First-principles data

Crystal, Symmetry, Case, Functional, Remark, Result
spinel Ga₂CoO₄, -, "point defect V_Ga⁰, 28-atom cell, from the pure elements", revPBE, doubtful: it includes the strain energy of another functional's geometry, formation energy E_f 4.41 eV
MoCrMg₂O₈, Amm2, -, GGA-PBEsol, -, cell volume per atom 12.6 A^3/atom
SnF4, I4/mmm, "sheet, 3 layers", r²SCAN+D3(BJ), -, conduction band minimum below the vacuum level 7.03 eV
InAl2BSb4, R3m, "(11-20) surface, 10.5 Å film", DFT-LDA, -, surface energy γ 0.46 J m-2